Computed values

With r2SCAN, we obtain for an O atom (neighbours Ga at 1.83 Å (which has 3 O), Zn at 1.88 Å (4 O), In at 2.08 Å (5 O); 3.28 Å from the defect) at an O vacancy (charge +1; the missing O was bonded to 2 Ga and 1 Zn; nearest metals Zn at 1.8 Å, Ga at 1.9 Å, Ga at 2.3 Å, Ga at 2.9 Å and Ga at 3.6 Å) in a-InGaZnO (In:Ga:Zn = 1:2:1) (remark: a learned potential made the glass; this form is never the stable one in HSE06) an atomic s spin population ρ_s in the PAW sphere of 0.007 electrons and a p-projected spin density integrated over the atomic PAW sphere of 0.043 electrons.
With PBEsol on rescaled r2SCAN geometries, we obtain for a free-standing 1.04 nm thick (100) film of RuAl (space group Pm-3m) (7 atomic layers, both faces Al-terminated, with 5.6 N atoms/nm² adsorbed in an ordered layer on the top face, 300 K, current along [010]) (remark: not checked against measurements) a Sharvin conductance per width G_Sh/W at a Fermi-level offset of -0.2 eV of 10.6 G₀/nm, a Sharvin conductance per width G_Sh/W at a Fermi-level offset of -0.1 eV of 9.31 G₀/nm, a Sharvin conductance per width G_Sh/W at a Fermi-level offset of +0.1 eV of 7.22 G₀/nm and a Sharvin conductance per width G_Sh/W at a Fermi-level offset of +0.2 eV of 6.68 G₀/nm.
With r2SCAN, we obtain for a pair made of the fluorine interstitial and a germanium-on-silicon substitution in alpha-quartz SiO2 (space group P3221, No. 154) (defect charge of -1) (remark: such values missed their lab check) an initial-state ΔE_B(O 1s), defective minus perfect crystal, for a single atom 3.1 Å from the defect centre (lower signed value of 2 site types there) of -1.08 eV, an average initial-state O 1s core-level shift (CLS, binding-energy scale) from pristine bulk for 2 atoms in the shell 3.1 Å from the defect center, higher in value of the shell's 2 environments of -0.92 eV, an O 1s E_B(defective) − E_B(pristine) in the initial-state picture for an atom 3.2 Å from the defect centre of -0.77 eV, a Si 2p E_B(defective) − E_B(pristine) in the initial-state picture for an atom 3.4 Å from the defect centre of -0.80 eV, an O 1s E_B(defective) − E_B(pristine) in the initial-state picture for an atom 3.6 Å from the defect centre of -0.74 eV and an O 1s E_B(defective) − E_B(pristine) in the initial-state picture for an atom 3.8 Å from the defect centre of -0.79 eV.
With RPA@PBEsol//r2SCAN+rVV10, we obtain for AlMe2Cl adsorbed on β-Si3N4(0001) with 6.0 OH and 6.0 NH per nm² (molecular adsorbate, areal density 0.67 nm⁻²) (remark: not checked against measurements; counts from the monomer, though the vapour can be largely dimers; the surface is metastable, as it has a lower form; a bond of the surface opens) an E_ad (negative values indicate attraction to the surface) of -1.37 eV.
With ωB97M-V/SMD//B3LYP-D4, we obtain for the cleavage of the Si–O bond in the Zr silicate model cluster Si(OH)3-OZr(OH)3 by aqueous HF (associative attack at 1 molar etchant, with 3 more water molecules included explicitly) (remark: this method missed its lab check; the metal has fewer neighbors than in many solids, so may react far more easily than its film; the metal may hold too few waters; forms with a further bridge, which can be much lower, were left out) a Gibbs free energy of activation ΔG‡ at 25 °C for the greatest climb from the reactants or any previously reached minimum of 64.8 kJ mol⁻¹ and a log10 of the per-bond transition state theory rate in s⁻¹ at 25 °C in 1 M etchant of 1.4.
With r2SCAN-D4//ωB97X-D3(BJ), we obtain for gaseous MoCl2(NCMe)2⁻ (quartet, anion of: bis(acetonitrile)dichloromolybdenum) (remark: the doublet is spin-contaminated, so the true gap may differ much; a ground state's spin is unsure; the ion is at best metastable) a relative electronic energy of the doublet state (quartet = 0) of -0.25 eV.
With r2SCAN, we obtain for LaPtSi2 (space group Cmcm) (r2SCAN structure, axes c < a < b) a mean Fermi velocity v_F of 7.31 ×10⁵ m/s.
With rev-vdW-DF2, we obtain for an ordered monolayer of the phosphonic acid C8H19O3P (R-PO(OH)2 → RPO3H* + ½ H2, R = octyl) on bare Ir(111) (3.93 molecules per nm², 1 per cell) a count of tail torsion angles in the gauche state of 0 per cell, an average number of molecule–surface bonds of 2 per molecule and an average length of the bonds between the molecule's oxygen and surface iridium of 2.16 Å.